{"formula": "Mg4NiPtS8", "sg": "C2/m", "case": "-0.8% uniaxial strain along [100]", "xc": "LDA", "remark": "doubtful: the average over energy may be far from the value at the Fermi level itself, and can even change the other way", "electronic density of states near the Fermi level (within about 0.4 eV) [states/eV per atom]": 0.405}